With ωB97M-V//r2SCAN+rVV10, we obtain for O2 adsorbed on bare InAs(110) (coverage 0.64 per nm², intact) (remark: the same calculation in r2SCAN+rVV10 missed its lab check; a bond of the surface opens) an adsorption energy (negative if bound) of -0.89 eV.